- Cs6Y2ScAs3Se3 (space group P-62m): PBE0 (remark: doubtful: it includes the strain energy of another functional's geometry) energy of mixing ΔE_mix (reference states: Cs2YAsSe and Cs2ScAsSe, both in space group P-6m2) -2.605 meV atom⁻¹